| formula | case | method | remark | E_onset (O K-edge, σ = 0.25 Mb) [eV] | centroid energy of the O K-edge absorption spectrum between 528 and 548 eV [eV] | E_peak (O K-edge XAS, peak 1 of 3) [eV] | energy of the 2nd of 3 maxima in the oxygen K-edge X-ray absorption spectrum [eV] | energy of the 3rd of 3 peaks in the O K-edge XAS spectrum [eV] |
|---|---|---|---|---|---|---|---|---|
| low-density amorphous InGaZnO₄ (5.53 g/cm³) | O atom (neighbours Ga at 1.86 Å (which has 4 O), Zn at 1.94 Å (4 O), Zn at 2.06 Å (4 O), Zn at 2.09 Å (5 O); 2.32 Å from the defect) at an O vacancy (charge +2; the missing O was bonded to 1 In and 3 Zn; nearest metals Zn at 2.1 Å, In at 2.2 Å, Zn at 2.7 Å, Zn at 2.8 Å and Ga at 3.3 Å), 1 eV broadening, energy scale calibrated to ZnO's measured peak | r²SCAN with half a core hole | such values missed their lab check; a learned potential made the glass | 532.51 | 539.21 | 535.9 | 539.0 | 542.4 |